Calculated properties

We ran LAK on r²SCAN geometries on an O atom (bonded to 4 Zn; 3.15 Å from the defect) at interstitial H (charge -1; as H on metal; nearest metals In at 1.8 Å, Zn at 2.7 Å, Zn at 2.7 Å, Ga at 2.9 Å and Ga at 3.3 Å) in amorphous InGaZnO4 with a low mass density of 5.24 g cm⁻³ (remark: such values missed their lab check; a learned potential made the glass; usually not the lowest form at this charge) and found that its quadrupole coupling C_Q of ¹⁷O is 1.31 MHz.